Simulation summary

| Formula | Symmetry | Case | Functional | Remark | Result |
|---|---|---|---|---|---|
| Al | Fm-3m | randomly placed S atoms on Al sites, 12.0 per 100 lattice sites, atoms at rest, averaged over directions | LDA + Kubo-Greenwood on PBEsol geometries | the lattice partly rebuilt itself on relaxing; a cell changed shape, which a film might not allow | residual electrical resistivity 48.9 μΩ-cm; concentration-normalised residual resistivity of the defects 4.1 μΩ cm per % of sites |
| amorphous HfAl2O5 | - | reaction Hf-O + NH3 → Hf-NH2 + H-O of one molecule with one Hf-O bond, at one 3.89 Å bond picked for a low transition state, with the attacked Hf bonded to 6 O, and the leaving O to 1 Al and 2 Hf at angles of 64°, 67° and 134° to the bond | PBE0-D3(BJ) on r2SCAN+rVV10 geometries | the same calculation in r2SCAN+rVV10 missed its lab check on reaction energies; a learned potential made the glass; other bonds change too; the search is unsure in glasses with a metal; the attacked bond doesn't fully break; counted from a lower form of the glass | overall reaction energy from the free gas molecule and guest-free glass to the product (negative if downhill) -0.46 eV |